DFT results

At the r2SCAN+D3(BJ) level, Al substituting for Zn (site 2 of 4) in BeZn4Se3Te2 (space group Imm2) (1 in 12) shows a ΔE_sub of 1.56 eV.

According to LDA, Ti3CuZn2 (space group P4/mmm) has a density of states N(E) averaged over approximately E_F ± 0.4 eV of 1.161 states/eV per atom.

According to HSE06, a S atom occupying a N lattice site in rhombohedral HfTi3C2N2 (space group #166) (sublattice concentration 1/8) has a density of states N(E) averaged over approximately E_F ± 0.4 eV of 0.221 states/eV per atom.

At the r²SCAN level, a Re atom occupying a Nb lattice site in α-NbPd3 (sublattice concentration 1/9) shows a length of lattice vector a of 3.893 Å, a unit cell dimension c of 8.016 Å, a doped-site bond distance d_avg, averaged over the 12 nearest neighbours of 2.760 Å and an atomic volume change ΔΩ/Ω_0 of -0.528 %.

At the HSE06 level, trigonal BaSrS2O8 (space group #164) shows a calculated widest band gap in the vicinity of the Fermi level of 6.789 eV and a calculated energy gap between occupied and unoccupied states of 6.789 eV.

At the r²SCAN level, a neutral Rh-site vacancy (site 1 of 2) in tetragonal Rh3Cu (space group #139) (32 atoms per supercell) shows a mean radial shift ⟨Δr⟩ of the defect's first neighbours (negative if inward) of -0.036 Å and a largest displacement of a host atom of 0.056 Å.

At the r²SCAN level, the orthorhombic PdAu3In (001) surface (space group #63) (thickness t = 7.9 Å) shows a surface energy per unit area of 1.15 J/m2.

At the rMS-RPBEl level, a Zr atom occupying a Sc lattice site in cubic CaScZn4 (space group #216) (sublattice concentration 1/4) shows a ΔE_sub of 0.63 eV.

According to GGA-PBEsol, a Cd atom occupying an Ag lattice site in triclinic Co7Ag (space group #1) (sublattice concentration 1/4) has a length of lattice vector a of 2.527 Å, a cell length b of 4.369 Å, a unit cell dimension c of 8.525 Å, a doped-site bond distance d_avg, averaged over the 12 nearest neighbours of 2.577 Å and an atomic volume change ΔΩ/Ω_0 of 0.455 %.

At the GGA-PBEsol level, monoclinic Ta2NiGe (space group #11) shows a formation energy of -0.36 eV atom⁻¹.

At the GGA-PBEsol level, Cr substituting for V in Y2VO5 (space group C2/c) (1 in 4) shows a net μ_spin per cell of 5 Bohr magnetons and a maximum local spin moment of 1.555 Bohr magnetons.

According to vdW-DF3-opt1, the trigonal Pb3Sn3S2Se4 (10-10) surface (space group #164) (thickness t = 7.3 Å) has an electron affinity χ of 4.40 eV.

According to HSE06, the orthorhombic LiBi3O4At2 (110) surface (space group #38) (thickness t = 5.9 Å) has a calculated band-gap energy of 2.16 eV.

According to HISS, monoclinic Sn2O3 (space group #12) has an electron effective mass m* of 0.36 m_e.

At the SevenNet-0 (machine-learned potential) level, the hexagonal Pd2AgZn6 (10-10) surface (space group #189) (thickness t = 19.2 Å) shows a surface energy per unit area of 0.96 J/m2.

According to r²SCAN, a thin (111)-oriented layer of TaH2 (~10 Å thick, outermost H replaced by Cl) has a density of states N(E) averaged over approximately E_F ± 0.2 eV of 0.346 states/eV per atom.